L12 TiIr3 in Pm-3m, substitutional Y impurity at the Ti site (Y_Ti), 1 of 8 replaced
functional: DFT (LDA)
remark: doubtful: it includes the strain energy of another functional's geometry
ΔE_sub: 1.42 eV

Ba2MgCu3Sb4 in C222, substitutional Li impurity at the Cu site (Li_Cu) (4-fold site), 1 of 9 replaced
functional: DFT (r2SCAN)
ΔE_sub: -1.36 eV

A15 V3Sn, substitutional Ge impurity at the Sn site (Ge_Sn), 1 of 8 replaced
functional: DFT-PBEsol
ΔE_sub: -1.07 eV

Mg2Si2PAs3 in C2, Se substituting for P, 1 in 4
functional: hybrid DFT (HSE06)
remark: doubtful: it includes the strain energy of another functional's geometry
ΔE_sub: 0.75 eV

Ba2WO5 in Pnma, substitutional Au impurity at the W site (Au_W), 1 of 4 replaced
functional: r²SCAN+D3(BJ)
ΔE_sub: 11.61 eV

Al2SSe2 in I41md, substitutional Te impurity at the S site (Te_S), 1 of 6 replaced
functional: MACE-MPA-0 (machine-learned potential)
ΔE_sub: 0.71 eV

SrH4O2Cl2 in C2/c, substitutional Br impurity at the Cl site (Br_Cl), 1 of 8 replaced
functional: r²SCAN+D3(BJ)
ΔE_sub: 0.46 eV

cubic palladium diselenide, substitutional Bi impurity at the Pd site (Bi_Pd), 1 of 8 replaced
functional: rVV10+SOC
ΔE_sub: 0.85 eV